DFT results

Calculations on ligand exchange between AlCl₃ and SiH₃N(CH₃)₂ to give Al(N(CH₃)₂)Cl₂ and SiH₃Cl in the gas phase with ωB97X-D3(BJ) yield a length of the first reactant's aluminum–chlorine bond undergoing reaction of 2.07 Å, a first-reactant Mayer bond order for the Al–Cl bond that undergoes reaction of 1.27, a Hirshfeld partial charge on the Al atom of the first reactant of 0.54 e, a length of the silicon–nitrogen bond that reacts in the second reactant of 1.72 Å, a MBO of the reacting Si–N bond in reactant 2 of 1.11 and a Hirshfeld charge at the Si center of the second reactant of 0.34 e.
Calculations on an intermediate of the gas-phase ligand exchange Al(CH3)2Cl + Al(C2H5)3 → Al(C2H5)(CH3)2 + Al(C2H5)2Cl (singlet, with both the old and the new bonds) with ωB97X-D3(BJ) yield a d(Al–Cl) for the bond formed by the reaction of 2.31 Å and a Mayer bond order for the aluminum–chlorine bond established in the course of the reaction of 0.59.
With ωB97X-D3(BJ), we obtain for the ligand redistribution Al(CH₃)₂Cl(g) + AlI₃(g) → Al(CH₃)₂I(g) + AlClI₂(g) a length of the first reactant's aluminum–chlorine bond undergoing reaction of 2.11 Å, a first-reactant Mayer bond order for the Al–Cl bond that undergoes reaction of 1.14, a Hirshfeld partial charge on the Al atom of the first reactant of 0.58 e, a length of the aluminum–iodine bond that reacts in the second reactant of 2.43 Å, a MBO of the reacting Al–I bond in reactant 2 of 1.29 and a Hirshfeld charge at the Al center of the second reactant of 0.35 e.
With ωB97X-D3(BJ), we obtain for the product adduct in the gas-phase ligand-exchange reaction of Ti(CH₃)Cl₃ with Al(CH₃)₃ to give Ti(CH₃)₂Cl₂ and Al(CH₃)₂Cl (singlet) a d(Al–Cl) for the bond formed by the reaction of 2.27 Å and a Mayer bond order for the aluminum–chlorine bond established in the course of the reaction of 0.63.
Calculations on the pre-reaction complex of the gas-phase ligand exchange ZnCl₂ + AlH(CH₃)₂ → ZnHCl + Al(CH₃)₂Cl (singlet) with ωB97X-D3(BJ) yield a d(Al–Cl) for the bond formed by the reaction of 2.29 Å and a Mayer bond order for the aluminum–chlorine bond established in the course of the reaction of 0.58.
Calculations on the gas-phase ligand exchange Al(CH3CH(CH3)O)(CH3)2 + SiH2Cl2 → Al(CH3CH(CH3)O)(CH3)Cl + SiH2ClCH3 with ωB97X-D3(BJ) yield a length of the newly formed Al–Cl bond in the first product of 2.11 Å, a Mayer bond order of the new Al-Cl bond in the first product of 1.14, a Hirshfeld partial charge on the Al atom of the first product of 0.60 e, a length of the newly formed Si–C bond in the second product of 1.86 Å, a Si–C Mayer bond order in the second product (new bond) of 1.13 and a Si Hirshfeld charge (product 2) of 0.35 e.
Calculations on gaseous AlCl⁻ (doublet, anion of: aluminium monochloride) with ωB97X-D3(BJ) (remark: more diffuse functions might bind the anion more) yield an Al–Cl distance of 2.279 Å.
Calculations on a reaction intermediate of RhCl(CO)₂ + Al(C₂H₅)₃ → Rh(C₂H₅)(CO)₂ + Al(C₂H₅)₂Cl (ligand exchange, gas phase) (singlet, with both the old and the new bonds) with ωB97X-D3(BJ) yield a d(Al–Cl) for the bond formed by the reaction of 2.29 Å and a Mayer bond order for the aluminum–chlorine bond established in the course of the reaction of 0.62.